Calculated properties

Calculations on LiPrS2 (R-3m, #166) with MACE-MPA-0 (machine-learned potential) yield an average volume per atom of 22.6 Å³ per atom.